Simulation summary

We ran r²SCAN on Fe1 Ir1 Ni1 Ti1 (Pmmm, #47) and found that its density of states at the Fermi level with spin-orbit coupling is 0.55 per eV per atom and its binding energy per atom relative to free atoms (SOC included) is 5.54 eV atom⁻¹.

When Cu6 Ga6 Hf1 (Immm, #71) is calculated with r²SCAN, the N_5d(EF) of Hf in states/(eV·Hf atom) is 0.69, the N_3d(EF) of Cu in states/(eV·Cu atom) is 0.069, the N_4s(EF) of Ga in states/(eV·Ga atom) is 0.035 and the N_4p(EF) of Ga in states/(eV·Ga atom) is 0.20.

We ran r²SCAN on Sc3 Sn1 Zn2 (Cmmm, #65) and found that its mean atoms-in-molecules (AIM) basin volume for Sc is 12.7 Å3, its mean atoms-in-molecules (AIM) basin volume for Zn is 24.4 Å3 and its mean atoms-in-molecules (AIM) basin volume for Sn is 32.2 Å3.

We ran r²SCAN on Eu1 In1 Pt2 Si1 (P4/nmm, #129) and found that its magnetization M is 0.00 μB/atom.

When TiRhPtCu (Pmmm) is calculated with r²SCAN, the EFG Vzz (Ti) is -1.19 ×10²¹ V/m², the ηQ(Ti) is 0.35, the Ti NQCC (absolute value) is 7.13 MHz, the Ti NQR frequency ν_NQR (highest line) is 1.51 MHz, the EFG Vzz (Rh) is -8.50 ×10²¹ V/m² and the ηQ(Rh) is 0.60.

We ran r²SCAN+rVV10 on C₁₆H₁₄N₄O (P2₁, #4) and found that its formation energy is 0.07 eV atom⁻¹.

We ran r²SCAN+rVV10 on NdTe3 (Cmcm) and found that its absorptive part of the interband relative permittivity at 0.5 eV is 32, its absorptive part of the interband relative permittivity at 0.75 eV is 30, its absorptive part of the interband relative permittivity at 1 eV is 11, its absorptive part of the interband relative permittivity at 1.25 eV is 5.7, its absorptive part of the interband relative permittivity at 1.5 eV is 3.6 and its absorptive part of the interband relative permittivity at 2 eV is 2.3.

We ran r²SCAN on B2 Cs2 O6 Th1 (R-3m, #166) and found that its B–O nearest-neighbor distance is 1.38 Å, its Th–O nearest-neighbor distance is 2.32 Å and its Cs–O nearest-neighbor distance is 3.08 Å.